r²SCAN+rVV10 predicts that the tetragonal NbPd₃(001)/rock-salt MgO(100) interface (remark: this method failed a lab check: work of separation) has a work of separation of 1.09 J m-2. r²SCAN+rVV10 predicts that Pnma SrCO3(101) on I4/mmm Ca4P2O(001) has a work of separation of 0.682 J m-2, a shortest distance across the interface of 2.29 Å and a dipole potential step across the interface of -1.30 eV. r²SCAN+rVV10 gives Fm-3m RbBr(110) on F-43m ZnTe(110) a work of separation of 0.216 J m-2, a shortest distance across the interface of 2.46 Å and a dipole potential step across the interface of -1.04 eV. r²SCAN+rVV10 predicts that I41/amd TiO2(112) on Pnma CaTiO3(010) has a work of separation of 1.63 J m-2, a shortest distance across the interface of 1.86 Å and a dipole potential step across the interface of 1.08 eV. r²SCAN+rVV10 predicts that P4/mmm TiAlN2(001) [rock salt (100)] on R-3c InF3(11-20), fit 2 (remark: this method failed a lab check: work of separation) has a work of separation of 2.39 J m-2. r²SCAN+rVV10 predicts that the hexagonal Hf(0001)/hexagonal GaN(112̄0) interface, lattice match 4 (remark: this method failed a lab check: work of separation) has a work of separation of 3.25 J m-2. r²SCAN+rVV10 gives V(110) in contact with HfO₂(1̄11) (baddeleyite type) (remark: this method failed a lab check: a work of adhesion's change between two substrates) a work of separation of 2.53 J m-2, a work of adhesion (limited to the metal's work of cohesion) of 2.53 J m-2 and a Young contact angle θY of 97.8 degrees. r²SCAN+rVV10 predicts that the rhombohedral PdCoO₂(011̄2)/hexagonal NbN(101̄0) interface has a work of separation of 2.60 J m-2, a shortest distance across the interface of 1.98 Å and a contact potential difference Φ(PdCoO₂) − Φ(NbN) of -0.476 eV. r²SCAN+rVV10 predicts that the fcc Al(111)/cubic ScPt₃(111) interface has a work of separation of 4.30 J m-2, a shortest distance across the interface of 2.56 Å and a contact potential difference Φ(Al) − Φ(ScPt₃) of -0.820 eV. r²SCAN+rVV10 gives the L21 Co₂FeAl(110)/perovskite YScO₃(001) interface (remark: this method failed a lab check: work of separation) a work of separation of 1.65 J m-2. r²SCAN+rVV10 gives P63mc GaN(11-20) on Pcca BiGaO3(001) a work of separation of 2.03 J m-2, a shortest distance across the interface of 1.88 Å and a dipole potential step across the interface of -0.149 eV. r²SCAN+rVV10 gives the fcc Ag(111)/β-Ta₂N(0001) interface a work of separation of 3.24 J m-2, a shortest distance across the interface of 2.70 Å and a contact potential difference Φ(Ag) − Φ(Ta₂N) of -0.459 eV.